When Nb2VCN2 [No. 5] is calculated with DFT-PBEsol, the mass density is 7.551 g/cm³, the mean distance to the closest neighbouring atom is 2.157 Å, the a-axis lattice constant is 6.284 Å, the cell parameter along the b axis is 5.025 Å, the c-axis length is 4.010 Å and the interaxial angle β in the conventional cell is 106.0 degrees.
We ran DFT-PBE on ditantalum hydride [No. 12] and found that its mass density is 15.61 g/cm³, its mean distance to the closest neighbouring atom is 1.932 Å, its a-axis lattice constant is 4.866 Å, its cell parameter along the b axis is 3.259 Å, its c-axis length is 4.903 Å and its interaxial angle β in the conventional cell is 96.78 degrees.
When Hg3KO2 [No. 51] is calculated with PBE+D3(BJ), the mass density is 7.025 g/cm³, the mean distance to the closest neighbouring atom is 2.375 Å, the a-axis lattice constant is 8.022 Å, the c-axis length is 5.801 Å and the average of the 2 shortest interatomic distances from the K site is 2.517 Å.
We ran DFT-r2SCAN on In4ZnCdO8 [No. 216] (+0.75% [001] uniaxial strain) and found that its mass density is 6.751 g/cm³, its mean distance to the closest neighbouring atom is 2.131 Å, its shortest Cd–neighbor distance in the first coordination shell is 2.175 Å, its maximum distance from Cd to its first-shell neighbors is 2.175 Å and its mean lateral strain ε_lat is -0.282 %.
We ran DFT-PBEsol on Sr2HfSnO6 [P4/mmm] and found that its mass density is 6.936 g/cm³, its mean distance to the closest neighbouring atom is 2.201 Å, its a-axis lattice constant is 4.093 Å, its c-axis length is 8.125 Å and its average of the 12 shortest interatomic distances from the Sr site is 2.887 Å.
When Ta5SiC6 [No. 157] is calculated with DFT-r2SCAN, the mass density is 11.03 g/cm³, the mean distance to the closest neighbouring atom is 2.030 Å, the a-axis lattice constant is 6.263 Å, the c-axis length is 4.452 Å and the average of the 4 shortest interatomic distances from the Ta site is 2.153 Å.
When Ag2MnSi [Fm-3m] is calculated with DFT-PBEsol, the mass density is 8.045 g/cm³, the mean distance to the closest neighbouring atom is 2.716 Å, the a-axis lattice constant is 6.271 Å and the average of the 8 shortest interatomic distances from the Ag site is 2.716 Å.
We ran DFT-PBEsol on Ni5PdFeMn [No. 123] and found that its mass density is 9.345 g/cm³, its mean distance to the closest neighbouring atom is 2.467 Å, its a-axis lattice constant is 3.580 Å, its c-axis length is 7.081 Å and its average of the 12 shortest interatomic distances from the Pd site is 2.571 Å.
We ran DFT-PBEsol on Ta7ZrSi8 [No. 47] and found that its mass density is 10.48 g/cm³, its mean distance to the closest neighbouring atom is 2.586 Å, its a-axis lattice constant is 4.645 Å, its cell parameter along the b axis is 7.185 Å, its c-axis length is 7.514 Å and its average of the 12 shortest interatomic distances from the Ta site is 2.838 Å.
We ran DFT-PBE on SnTi2PbSe6 [No. 123] and found that its mass density is 5.945 g/cm³, its mean distance to the closest neighbouring atom is 2.703 Å, its a-axis lattice constant is 5.002 Å, its c-axis length is 9.996 Å and its average of the 2 shortest interatomic distances from the Se site is 2.501 Å.
We ran PBE+D3(BJ) on AsGaSe2Te [R3m] and found that its mass density is 6.069 g/cm³, its mean distance to the closest neighbouring atom is 2.684 Å, its a-axis lattice constant is 3.857 Å, its c-axis length is 27.40 Å and its average of the 6 shortest interatomic distances from the As site is 2.729 Å.
We ran r2SCAN+rVV10 on WPtSe2Te2 [No. 6] and found that its mass density is 8.987 g/cm³, its mean distance to the closest neighbouring atom is 2.531 Å, its a-axis lattice constant is 6.262 Å, its cell parameter along the b axis is 3.568 Å, its c-axis length is 6.580 Å and its interaxial angle β in the conventional cell is 95.52 degrees.
We ran DFT-r2SCAN on Cd5Mg3Y2 [No. 38] and found that its mass density is 5.571 g/cm³, its mean distance to the closest neighbouring atom is 2.845 Å, its a-axis lattice constant is 6.284 Å, its cell parameter along the b axis is 7.024 Å, its c-axis length is 10.98 Å and its average of the 17 shortest interatomic distances from the Y site is 3.620 Å.
We ran PBE+D3(BJ) on Hf2SSe3 [No. 164] (P-3m1 ordering, 12% unlike pairs) and found that its mass density is 7.369 g/cm³, its mean distance to the closest neighbouring atom is 2.626 Å, its a-axis lattice constant is 3.688 Å and its c-axis length is 23.95 Å.
When CuSO4 [F-43m] is calculated with DFT-PBE, the mass density is 2.143 g/cm³, the mean distance to the closest neighbouring atom is 1.560 Å, the a-axis lattice constant is 7.909 Å and the average of the 4 shortest interatomic distances from the Cu site is 1.942 Å. Experimentally, CuSO4 (chalcocyanite, Pnma) has a density of 3.89 g/cm³ (calculated from the cell, X-ray cell).
When MoP [P63/mmc] (started as NiAs type) is calculated with DFT-PBEsol, the mass density is 7.454 g/cm³, the mean distance to the closest neighbouring atom is 2.441 Å, the a-axis lattice constant is 3.194 Å, the c-axis length is 6.400 Å and the minimum Mo–neighbor distance d_min is 2.441 Å. As measured, MoP (hexagonal, P-6m2) has a density of 7.34 g/cm³ (298 K).
We ran rVV10 on Ge2Ga2Se5 [No. 164] and found that its mass density is 5.401 g/cm³, its mean distance to the closest neighbouring atom is 2.694 Å, its a-axis lattice constant is 3.902 Å, its c-axis length is 15.85 Å and its Se-site bond distance averaged over the first neighbor shell is 2.776 Å.
When TiSi2C3 [No. 44] is calculated with rev-vdW-DF2, the mass density is 3.420 g/cm³, the mean distance to the closest neighbouring atom is 1.804 Å, the a-axis lattice constant is 2.793 Å, the cell parameter along the b axis is 3.065 Å, the c-axis length is 15.89 Å and the average of the 2 shortest interatomic distances from the Ti site is 2.010 Å.
We ran DFT-PBE on platinum monogermanide [No. 198] and found that its mass density is 13.22 g/cm³, its mean distance to the closest neighbouring atom is 2.595 Å, its a-axis lattice constant is 5.124 Å and its average of the 13 shortest interatomic distances from the Pt site is 2.994 Å.
When CsRbBiTlCl6 [F-43m] is calculated with DFT-PBEsol, the mass density is 3.921 g/cm³, the mean distance to the closest neighbouring atom is 2.972 Å, the a-axis lattice constant is 11.27 Å and the average of the 6 shortest interatomic distances from the Bi site is 2.686 Å.
We ran DFT-PBE on Be4CdSe5 [No. 119] and found that its mass density is 4.630 g/cm³, its mean distance to the closest neighbouring atom is 2.297 Å, its a-axis lattice constant is 3.760 Å, its c-axis length is 27.57 Å and its average of the 4 shortest interatomic distances from the Be site is 2.264 Å.
We ran DFT-PBEsol on Na2SeCl3I3 [No. 160] (at 2 GPa) and found that its mass density is 3.849 g/cm³, its mean distance to the closest neighbouring atom is 2.688 Å and its average of the 12 shortest interatomic distances from the Na site is 3.636 Å.
We ran DFT-PBE on Hf2PbSrO6 [No. 107] and found that its mass density is 8.640 g/cm³, its mean distance to the closest neighbouring atom is 2.172 Å, its a-axis lattice constant is 5.858 Å, its c-axis length is 8.376 Å and its average of the 5 shortest interatomic distances from the Hf site is 2.066 Å.
When V6GeSi [No. 200] (-2.4% [001] uniaxial strain) is calculated with DFT-PBE, the mass density is 6.431 g/cm³, the mean distance to the closest neighbouring atom is 2.377 Å, the shortest Si–neighbor distance in the first coordination shell is 2.595 Å, the maximum distance from Si to its first-shell neighbors is 2.642 Å and the mean lateral strain ε_lat is 0.786 %.